{"formula": "rhombohedral Sn4S7Te", "sg": "No. 160", "xc": "HSE06 hybrid DFT", "K_0 [GPa]": 42}
{"formula": "cubic TaNb6Ag", "sg": "No. 200", "xc": "MACE-MPA-0 (machine-learned potential)", "K_0 [GPa]": 150}
{"formula": "hexagonal BaAg2Sn3", "sg": "No. 191", "xc": "HSE06 hybrid DFT", "K_0 [GPa]": 51}
{"formula": "CsCuTe", "sg": "P-6m2", "xc": "PET-OMat-S (machine-learned potential)", "K_0 [GPa]": 25}
{"formula": "hexagonal RbTaSe2", "sg": "No. 187", "xc": "DFT (PBEsol)", "K_0 [GPa]": 65}
{"formula": "CaAl2Cu4", "sg": "I4/mmm", "xc": "PET-OMAD-S (machine-learned potential)", "K_0 [GPa]": 95}
{"formula": "tetragonal ScZrGa", "sg": "No. 107", "xc": "PET-OMat-S (machine-learned potential)", "K_0 [GPa]": 79}
{"formula": "orthorhombic Ca2PdO4", "sg": "No. 65", "xc": "DFT (PBEsol)", "K_0 [GPa]": 104}
{"formula": "orthorhombic Mg5Au3", "sg": "No. 65", "xc": "PET-OMat-S (machine-learned potential)", "K_0 [GPa]": 61}
{"formula": "ZrNiZnAl", "sg": "P-6m2", "xc": "SevenNet-0 (machine-learned potential)", "K_0 [GPa]": 138}
{"formula": "LaZnSi", "sg": "I41md", "xc": "SevenNet-l3i5 (machine-learned potential)", "K_0 [GPa]": 75}
{"formula": "rhombohedral V2W3", "sg": "No. 166", "xc": "MACE-MPA-0 (machine-learned potential)", "K_0 [GPa]": 304}
{"formula": "Ge5Si", "sg": "P21", "xc": "r2SCAN meta-GGA", "K_0 [GPa]": 67}
{"formula": "cubic ZrAgZn2", "sg": "No. 225", "xc": "DFT-LDA", "K_0 [GPa]": 141}
{"formula": "ZrCdGa2", "sg": "P4/mmm", "xc": "PET-OMat-S (machine-learned potential)", "K_0 [GPa]": 89}
{"formula": "hexagonal HfMoS2Te2", "sg": "No. 187", "xc": "rVV10", "K_0 [GPa]": 42}
{"formula": "orthorhombic KBa2TaO5", "sg": "No. 71", "xc": "DFT (PBEsol)", "K_0 [GPa]": 90}
{"formula": "Ca2PtH4", "sg": "I4/mmm", "xc": "PET-OMat-S (machine-learned potential)", "K_0 [GPa]": 52}
{"formula": "HgZnSe2", "sg": "Pmc21", "xc": "Stillinger-Weber (force field)", "K_0 [GPa]": 58}
{"formula": "trigonal TlCdInBr6", "sg": "No. 149", "xc": "MACE-MPA-0 (machine-learned potential)", "K_0 [GPa]": 14}
{"formula": "VZrCN", "sg": "R-3m", "xc": "SevenNet-l3i5 (machine-learned potential)", "K_0 [GPa]": 251}
{"formula": "trigonal YTi2N3", "sg": "No. 164", "xc": "DFT (PBEsol)", "K_0 [GPa]": 246}
{"formula": "Li3Tl2Br5", "sg": "C2/m", "xc": "PET-MAD-S 1.6 (machine-learned potential)", "K_0 [GPa]": 19}
{"formula": "tetragonal ScAlGa", "sg": "No. 139", "xc": "PET-OMat-S (machine-learned potential)", "K_0 [GPa]": 82}
{"formula": "rhombohedral LuSc2AlO6", "sg": "No. 146", "xc": "DFT (PBEsol)", "K_0 [GPa]": 189}
{"formula": "hexagonal CoAl2", "sg": "No. 189", "xc": "PET-OMat-S (machine-learned potential)", "K_0 [GPa]": 136}
{"formula": "BeGeSb2", "sg": "I-42d", "xc": "DFT (PBEsol)", "K_0 [GPa]": 58}
{"formula": "SrCdF4", "sg": "I41/a", "xc": "r2SCAN meta-GGA", "K_0 [GPa]": 61}
{"formula": "Mg2PbS3", "sg": "P-3m1", "xc": "PET-MAD-S 1.6 (machine-learned potential)", "K_0 [GPa]": 70}
{"formula": "hexagonal Nb3C2As", "sg": "No. 194", "xc": "PET-OMat-S (machine-learned potential)", "K_0 [GPa]": 220}
{"formula": "rhombohedral GaAl2BSb4", "sg": "No. 160", "xc": "PET-OMat-S (machine-learned potential)", "K_0 [GPa]": 54}
{"formula": "Ir2Ru", "sg": "Immm", "xc": "DFT (PBEsol)", "K_0 [GPa]": 379}